DFT results

Mn2CdGa in P4/mmm; DFT-r2SCAN (remark: doubtful); mean atomic volume: 16.4 A^3/atom
SnO in Cmce; rev-vdW-DF2; effective mass of electrons: 0.30 m₀
MoCo5 in Cmmm; DFT-r2SCAN; bulk modulus K: 209 GPa
AgMnInTe3 in Cm, ↑↑ spin arrangement; B3LYP; total magnetic moment per atom: 0.83 μ_B/atom
C12H12O4 in C2/m, pressurized to 4.5 GPa; rVV10; calculated E_gap: 4.05 eV
GeSb2Te4 in R-3m, +1.5% equibiaxial strain in (0001); DFT-r2SCAN; mean atomic volume: 30.2 A^3/atom
Co4PdCu in P-6; EAM (force field); mean atomic volume: 11.9 A^3/atom
ZnIn2GeO6 in P-6m2; MACE-MPA-0 (machine-learned potential) (remark: without LO-TO splitting); highest-frequency Γ mode without LO–TO splitting: 727 cm^-1
AuRhO2 in R-3m; DFT-HSE06; calculated E_gap: 1.73 eV
MoIrSi in P-62m; DFT (LDA); mean density of states in a window of roughly ±0.2 eV centred on E_F: 0.893 states/eV per atom
Cs2CuAuCl6 in I4/mmm; DFT-HSE06; calculated E_gap: 1.46 eV
Sc6Ru4CuAu in I4/mmm, +3% shear, axes [100] and [001]; MACE-MPA-0 (machine-learned potential); strain energy E_s: 2.219 meV/atom; shearing stress (τ): 1.384 GPa
Mg2Ag3PdAl4 in P1, +0.8% uniaxial strain along [100]; PET-MAD-S 1.6 (machine-learned potential) (remark: doubtful); strain energy E_s: 0.359 meV/atom; applied uniaxial stress (σ > 0 for tension): 0.830 GPa
K2ZnSnSe4 in I-42m; AM05 (remark: doubtful); effective mass of electrons: 0.51 m₀
Cu2FeAlO4 in P-3m1; MS-B86bl; largest on-site spin moment: 1.012 μ_B
Ga2Al5As2Sb5 in R3m; PET-OMat-S (machine-learned potential); bulk modulus K: 51 GPa
K2AlInSb2 in Cm; DFT-HSE06; calculated E_gap: 0.75 eV
Mg2Zn2SSe3 in R3m, same cell size and shape as Cd2Zn2SSe3; MS-PBEl; calculated E_gap: 1.94 eV
AgNaIn2Te4 in I-42m; DFT-r2SCAN; median optical transition energy: 4.086 eV
SnSi4C in Imm2, -3.6% equibiaxial strain in (001), other strain components zero; DFT-r2SCAN; average nearest-neighbor distance: 2.159 angstrom; smallest first-neighbour distance of silicon: 1.994 angstrom; maximum distance from Si to its first-shell neighbors: 2.491 angstrom
PtNi4 in I4/mmm; r2SCAN+rVV10; mean density of states in a window of roughly ±0.2 eV centred on E_F: 1.267 states/eV per atom; degree of spin polarisation around E_F: -74.33 %; largest on-site spin moment: 0.817 μ_B; m_L (most magnetic element): 0.053 μ_B
LaIrPd in Imma, +3% equibiaxial strain in (001); DFT-r2SCAN; maximum distance from La to its first-shell neighbors: 3.435 angstrom; out-of-plane strain ε_⊥ for the (001) orientation: -4.033 %
Ga2AlB2P5 in R3m, under uniaxial strain of +2% in the [0001] direction, other dimensions fixed; DFT-HSE06; calculated E_gap: 1.44 eV
NbMn8Ru3 in P3m1; SevenNet-0 (machine-learned potential); min. optical phonon freq. at Γ (imag. as negative): 40.60 cm^-1